Simulation summary

antipolar orthorhombic (Pbca) ZrO2 with Mg on 6.25% of the cation sites and compensating vacancies on 3.12% of the O sites (clamped to the polar phase's (111) plane at -2% biaxial strain, in its own lowest orientation, one quasi-random Zr30Mg2O62 cell) was studied in GGA-PBEsol (remark: not checked against measurements), where its minimum pseudocubic lattice parameter equals 5.015 angstrom, its intermediate-length cell edge in the pseudocubic setting equals 5.076 angstrom and its length of the longest pseudocubic cell edge equals 5.181 angstrom.
Within PBEsol ΔSCF on r²SCAN+rVV10 geometries, a Hf atom (in Cl2Hf; bonded to 2 Cl, and to 4 O of the surface) of the adsorbed product of the step O-H* + O-HfCl3* → (O)2HfCl2* + HCl (earlier: HfCl4 binds at O-H and loses Cl as HCl) on am-HfO2 with a surface OH concentration of 6.7 per nm² (surface coverage 0.84 nm⁻²) (remark: not checked against measurements; one small patch, and a learned potential made the glass; the product may have lower forms; less sure for a transition metal in a compound) is found to have an EB(Hf 4f7/2) − EB(Hf 4f7/2 of Hf bonded to 4 Cl in gas-phase HfCl4) of -3.24 eV.
Within PBEsol ΔSCF on r²SCAN+rVV10 geometries, a surface Si atom (bonded to O and 2 C, and to O of the adsorbate; 1.8 Å below the adsorbate-free surface's top heavy atom) beside reacted O3 (turned into CH3O3 (with CH3 from the slab, on Si)) on amorphous SiO2 with surface densities of 2.1 OSi(CH3)3 and 2.1 OH per nm² (surface coverage 0.69 nm⁻²) (remark: its lab check passed, but had no case like this; one small patch, and a learned potential made the glass; the surface is metastable, as it has a lower form; other products may be lower) is found to have a Si 2p3/2 core-level binding energy (CLBE, from the surface's pre-adsorption vacuum level, aligned to one measured peak) of 106.26 eV and a ΔBE(Si 2p3/2) vs. the substrate peak of -1.87 eV.
the prereaction complex for gas-phase formation of In(CH3S)Cl2 and HCl from InCl3 and CH3SH by protonolysis (singlet spin state) was studied in ωB97X-D3(BJ), where its r_In–Cl (bond cleaved in the reaction) equals 2.33 angstrom, its Mayer bond index of the In-Cl bond that the reaction cleaves equals 0.95, its r_H–S (bond cleaved in the reaction) equals 1.34 angstrom, its Mayer bond index of the H-S bond that the reaction cleaves equals 0.94, its In-S internuclear distance for the bond formed in going from reactants to products equals 2.61 angstrom and its Mayer bond index of the In-S bond that the reaction creates equals 0.48.
Within GGA-PBEsol, a single Mg adatom at a B step (with a triangular microfacet) of Hf(0001) is found to have an energy at the lower step edge relative to the terrace of -0.323 eV.
Within PBEsol on HSE06 geometries, La on Zr's site next to Y on Zr's site in monoclinic ZrO2 (space group P21/c) (charge -1, spin 1/2, about C1 symmetry, nucleus: O with 1 Zr at 2.08 Å, 1 O at 2.14 Å, 1 Y at 2.17 Å and 1 La at 2.31 Å, with the most spin) (remark: this charge is never the stable one) is found to have a ¹⁷O Fermi contact term of -34.5 MHz, an anisotropic part b of the ¹⁷O hyperfine interaction (A∥ = a_iso + 2b) of -71.3 MHz, a ¹⁷O nuclear quadrupole coupling e²Qq/h of -7.29 MHz and an atomic spin population (Voronoi partitioning) of 0.449 electrons.
Within optB88-vdW on rev-vdW-DF2 geometries, an ordered monolayer of the amine C4H11N (R-NH2 → RNH2*, R = butyl) on clean Al(111) (coverage 4.84 molecules nm⁻², 1 per surface cell) (remark: this kind of calculation missed its lab check; such changes were mostly too negative; noisy by about 0.05 eV; a thicker slab binds a little more weakly; its size may be too small, as electrons can leak through the layer) is found to have a work function difference (coated minus uncoated) of -2.66 eV.
Within rev-vdW-DF2, the reaction Rh(CH2CHCHCH2)(Cp)* → Rh(cyclo[CCHCHCHCH])(CH2CHCHCH2)* + H* on Rh(111) precovered with 12.7 H per nm² (slab area 1.57 × 10⁻¹⁴ cm² per cell) (remark: this method missed its lab check on clean surfaces' barriers; the barrier may be too high, as the path starts above the reactants' lowest state) is found to have a TS energy vs. gas-phase reactant of -0.47 eV and a transition-state energy relative to that on the clean surface, both referenced to the gas phase of 1.82 eV.